First-principles data

At the optB88-vdW//rev-vdW-DF2 level, CH3CH2CH2 on Co(0001) (remark: the same calculation in rev-vdW-DF2 missed its lab check) shows a ΔEf [CH4(g)/H2(g) reference] of 1.57 eV.

At the RPBE//rev-vdW-DF2 level, the SiFCH3 adsorbate on the Ni/Si-terminated NiSi(111) facet (remark: the same calculation in rev-vdW-DF2 missed its lab check) shows a ΔEf [CH4(g)/SiH4(g)/HF(g)/H2(g) reference] of -1.18 eV.

According to r2SCAN+rVV10, the etch step (*N)2(*NH)SiF + HCl(g) → (*N)2SiClF···*NH2 (HCl adding across the Si-N back bond (to *NH)) on β-phase Si3N4 (0001) surface functionalized with fluorine at 6.0 atoms/nm² and NH at 6.0 groups/nm² (1.50 nm² surface cell) (remark: one edge is a state of the slab's back) has a theoretical initial thin-slab band gap including surface states of 4.59 eV, a theoretical thin-slab band gap including surface states at the transition state of 3.89 eV and a theoretical bandgap of the thin slab with surface states in the adsorbed-product configuration of 4.61 eV.

At the r2SCAN+rVV10//rev-vdW-DF2 level, the bond-breaking step HCOOH* → CHOH* + oxygen adatom on rhodium (111) with a preadsorbed CO density of 9.9 nm⁻² (surface cell area 1.01 nm²) (remark: the same calculation in rev-vdW-DF2 missed its lab check on clean surfaces' barriers; the barrier may be too high, as the path starts above the reactants' lowest state; the slab's lower magnetic state isn't used) shows an Ea from the adsorbed reactant of 2.02 eV, a transition-state energy relative to the separately adsorbed products of 1.10 eV and an apparent activation energy relative to the gas-phase reactant of 0.84 eV.